Computed values

RuZr2Si (P63/mmc, no. 194) by PBEsol (remark: without LO-TO splitting) → highest zone-center phonon 393 cm-1